Compound; Case; Functional; Remark; sum of the two in-plane components of the infrared intensity per cell [km/mol]
α-quartz SiO2(10-10) with 7.6 vicinal silanols per nm²; band of the bend of OH bonded to Si (6 modes per cell) at the reacting site before the step O-H* + HfCl4 → O-HfCl3* + HCl, cell area 1.3 nm²; PBEsol; "not checked against measurements; rough, from few k-points"; 550